{"compound": "dimerized Ge(100) (2×1) with a monolayer of H, one on each dimer atom", "system": "surface Ge atom (bonded to 3 Ge, and to Ga of the adsorbate; 0.1 Å above the adsorbate-free surface's top heavy atom) beside the adsorbed product of the step Ge-H* + GaMe3 → Ge-GaMe2* + CH4, adsorbate coverage of 0.78 per nm²", "method": "HSE06 ΔSCF on r²SCAN+rVV10 geometries", "remark": "its lab check passed, but had no case like this; a 3p hole stands in for the 3d one; the product may have lower forms", "core-level Ge 3d5/2 binding energy (from the vacuum level of the adsorbate-free surface, calibrated to one measured line) [eV]": 33.54, "core-level Ge 3d5/2 binding-energy shift (relative to the substrate's own line) [eV]": -0.17}